| Crystal | Symmetry | Case | Functional | Remark | Result |
|---|---|---|---|---|---|
| NbW3 | Fm-3m, No. 225 | - | hybrid DFT (HSE06) | - | density of states within about 0.2 eV of the Fermi level 0.332 states/eV per atom; mean Fermi velocity 9.256 10⁵ m/s |
| Hf5Pd3 | P4/mmm, No. 123 | (1 1 0) surface plane, 4.6 Å slab | r²SCAN+SOC | - | density of states within about 0.2 eV of the Fermi level 0.967 states/eV per atom |
| Rh2Ge | - | slab cut parallel to the (100) plane, ≈11 Å thick, Rh → Ir substitution at the outermost Rh sites | WC | - | density of states within about 0.2 eV of the Fermi level 0.896 states/eV per atom |
| Ag2Cu7 | C2/m | (100) surface, 5.2 Å film | DFT-PBEsol | - | density of states within about 0.2 eV of the Fermi level 0.328 states/eV per atom |
| IrTe5 | C2/m | (010) surface, 8.1 Å film | DFT-PBEsol | - | density of states within about 0.2 eV of the Fermi level 0.621 states/eV per atom |
| LaAg2Al2 | I4/mmm, No. 139 | (1 0 0) surface plane, 4.5 Å slab | DFT-PBEsol | - | density of states within about 0.2 eV of the Fermi level 0.919 states/eV per atom |
| W2IrPt | P4/mmm, No. 123 | (1 1 0) surface plane, 9.6 Å slab | hybrid DFT (HSE06) | doubtful | density of states within about 0.2 eV of the Fermi level 0.572 states/eV per atom |
| RhPd4Ni4 | I4/mmm, No. 139 | (1 1 0) surface plane, 22.4 Å slab | optPBE-vdW | - | density of states within about 0.2 eV of the Fermi level 1.441 states/eV per atom; spin polarisation near the Fermi level -59.25 %; largest spin moment on one atom 0.947 μB |
| ScZrZn3 | - | slab cut parallel to the (010) plane, about 13 Å thick, orientation given in the ordered crystal's axes, with magnesium in place of the outermost scandium | GAM | - | density of states within about 0.2 eV of the Fermi level 0.660 states/eV per atom |
| Sc2HfIr3 | P4/mmm | (110) surface, 8.8 Å film | vdW-DF-cx | doubtful | density of states within about 0.2 eV of the Fermi level 0.699 states/eV per atom |
| Mg2Pd | I4/mcm, No. 140 | (1 0 1) surface plane, 6.3 Å slab | MS-PBEl | doubtful | density of states within about 0.2 eV of the Fermi level 0.409 states/eV per atom |
| SrCa2Zn2 | Cmmm, No. 65 | (1 0 0) surface plane, 4.4 Å slab | DFT-PBEsol | - | density of states within about 0.2 eV of the Fermi level 0.894 states/eV per atom |
| Co2AlSi | Fm-3m, No. 225 | (1 1 0) surface plane, 3.9 Å slab | hybrid DFT (HSE06) | - | density of states within about 0.2 eV of the Fermi level 0.195 states/eV per atom; spin polarisation near the Fermi level 29.61 %; largest spin moment on one atom 1.534 μB |
| LaRhGa | P63/mmc | - | DFT-PBEsol | - | density of states within about 0.2 eV of the Fermi level 0.677 states/eV per atom; elastic constant C11 123.4 GPa; elastic constant C12 145.4 GPa; elastic constant C13 70.57 GPa; elastic constant C33 84.50 GPa; elastic constant C44 22.00 GPa |
| MoNi2Si3 | R3m, No. 160 | (11-20) surface plane, 5.6 Å slab | DFT (r2SCAN) | - | density of states within about 0.2 eV of the Fermi level 0.694 states/eV per atom |
| AuGeP2 | I-42d | - | TASK | - | density of states within about 0.2 eV of the Fermi level 0.470 states/eV per atom |